O vacancy in the vicinity of the a-InGaZnO4/a-SiO2 interface (3.2 Å deep in the a-SiO2 layer measured from interface 1, bonded to 2 Si) was studied in HISS (remark: one site in one model; shallow levels aren't counted; includes a wider rearrangement of the stack), where its equilibrium charge state over the entire bandgap of amorphous InGaZnO4 equals 2 e.

H-decorated O vacancy near the interface of amorphous Al2O3 on amorphous InGaZnO4 (z = 1.2 Å into amorphous Al2O3, with z = 0 at interface 1) was studied in HISS (remark: one site in one model; shallow levels aren't counted; the passivant doesn't stay bonded at the defect; includes a wider rearrangement of the stack), where its equilibrium charge state over the entire bandgap of amorphous InGaZnO4 equals 3 e.

Within HISS, Al on Ga's site with added H near the interface of amorphous HfO2 on amorphous InGaZnO4 (1.0 Å into the amorphous InGaZnO4 from interface 1) (remark: one site in one model; shallow levels aren't counted) is found to have an equilibrium charge state over the entire bandgap of amorphous InGaZnO4 of 1 e.